compound & symmetry & theory & remark & formation enthalpy [eV/atom] \\
\hline
Ti3V3Al2C4 & P3m1 & DFT-PBEsol & doubtful: it includes the strain energy of another functional's geometry & -0.7 \\